Simulation summary

crystal  symmetry  system  functional  result
tetragonal SrTiO3  I4/mcm  [110]–[001] shear strain: +2.4%  PET-MAD-S 1.6 (machine-learned potential)  strain-induced change in total energy 1.964 meV/atom; shear stress σs 2.473 GPa
Pd2Tl3  P-3m1  (10-10) plane strained biaxially by -1.6%  PET-OMat-S (machine-learned potential)  strain-induced change in total energy 2.597 meV/atom; mean biaxial stress (tension positive) -1.188 GPa